Formula  Space group  System  Method  Remark  Result  measured
Y3Ag2In  P4/mmm  (110) surface, 10.2 Å film  hybrid DFT (HSE06)  -  N(E) within ~0.2 eV of E_F 0.632 states/eV per atom  -
wurtzite MgSe  P63mc  -  hybrid DFT (HSE06)  -  a 4.229 Å; unit cell dimension c 6.814 Å  a = 4.145, c = 6.723 Å (hexagonal)
Ni9Zr2Y  P4/mmm  neutral vacancy on the Y sublattice, supercell size: 48 atoms  HLE17  doubtful  N(E) within ~0.4 eV of E_F 0.503 states/eV per atom  -
NiHfGe2  Pmn21  -  BLYP  -  N(E) within ~0.2 eV of E_F 0.406 states/eV per atom  -
stannite-type ZnCu2SiSe4  -  -  hybrid DFT (HSE06)  -  calculated largest E_g near the Fermi energy 1.595 eV; calculated occupied-unoccupied gap 1.595 eV  ZnCu2SiSe4 (wurtz-stannite, Pmn21): band gap 2.2 eV (300 K, indirect)
NbOCl2Br  C2  Se substituting for Br, 1 in 6  rVV10  -  net spin magnetic moment per cell 1 Bohr magnetons; highest spin magnetic moment among all atomic sites 0.550 Bohr magnetons  -
Al2Ga6N5As3  P1  neutral vacancy on the N sublattice (site 1 of 5), supercell size: 32 atoms  SOGGA  -  N(E) within ~0.4 eV of E_F 0.131 states/eV per atom  -
SrCaTe4  P4/nbm  (100) surface, 6.8 Å film  DFT (r2SCAN)  -  surface energy σ 0.39 J m-2  -
IrBi2  C2/m  -  SevenNet-l3i5 (machine-learned potential)  without LO-TO splitting  top zone-centre optical mode 138 1/cm  -
Ga5Rh6Sc (010) surface  Cmmm  19.2-Å-thick slab  DFT (r2SCAN)  -  avg. NN distance r_NN 2.567 Å; separation of the film's two opposite outermost atomic planes 17.52 Å; shortest nearest-neighbor distance 2.521 Å  -
AgPtY (010) surface  Cmcm  14.3-Å-thick slab  DFT (r2SCAN)  -  N(E) within ~0.2 eV of E_F 0.440 states/eV per atom  -
Cu  C2/m  Fe substitutional (site 1 of 2), substitution level 1/27  DFT-PBEsol  -  N(E) within ~0.4 eV of E_F 0.394 states/eV per atom; spin polarization P close to the Fermi level -28.27 %; net spin magnetic moment per cell 2.541 Bohr magnetons; highest spin magnetic moment among all atomic sites 2.601 Bohr magnetons  -
triclinic W2La2O9  -  P substituting for O (site 7 of 9), substitution level 1/18  r2SCAN+D3(BJ)-ATM  -  net spin magnetic moment per cell 1 Bohr magnetons; highest spin magnetic moment among all atomic sites 0.444 Bohr magnetons  -
Hf3ZrS4Te4  Pm  -  r2SCAN+D3(BJ)  -  N(E) within ~0.4 eV of E_F 0.145 states/eV per atom  -
Zn2CdRb2O4  C2/m  -  r2SCAN+D4  -  formation energy from the elements -1.47 eV per atom  -
RhLa3Se2  -  (001)-cut slab, slab thickness of about 9 Å, surface indexed in the ordered cell  hybrid DFT (HSE06)  -  N(E) within ~0.2 eV of E_F 0.442 states/eV per atom  -
CrPt2Au  P4/mmm  Zn substituting for Pt, 1 in 16  PBEsol+DMFT  -  largest screened d-shell local moment in the paramagnetic phase 3.839 Bohr magnetons; maximum equal-time d-shell moment 4.012 Bohr magnetons  -
SiBiTe3  P-31m  -  rev-vdW-DF2  -  formation energy from the elements -0.18 eV per atom  -
Cu5Zr3  P4/mmm  -  DFT (r2SCAN)  -  a 3.252 Å; unit cell dimension c 11.92 Å; mass per unit volume 7.792 g/cm^3; avg. NN distance r_NN 2.674 Å; average distance from Zr to its 9 nearest neighbors 2.792 Å  -
Ni4MnGe (100) surface  C2/m  15.0-Å-thick slab  DFT-PBEsol  -  surface energy σ 2.49 J m-2  -
Zn2Sn3MgO6  Cm  neutral vacancy on the Sn sublattice (site 3 of 3), 24-atom supercell, referenced to the pure elements  r2SCAN+rVV10  -  formation enthalpy 4.59 eV  -
Au2Cu3  -  (001) film, about 15 Å thick  hybrid DFT (HSE06)  -  workfunction 4.75 eV  -
TlCsCl2  R3m  Cd substituting for Tl, 25% Cd doping  hybrid DFT (HSE06)  -  calculated largest E_g near the Fermi energy 2.225 eV; calculated occupied-unoccupied gap 1.437 eV; net spin magnetic moment per cell 1 Bohr magnetons; highest spin magnetic moment among all atomic sites 0.346 Bohr magnetons  -
Sr2TiAlO6  Fm-3m  neutral Ti vacancy, 40-atom cell, from the pure elements  AM05  doubtful: it includes the strain energy of another functional's geometry  formation enthalpy 16.23 eV  -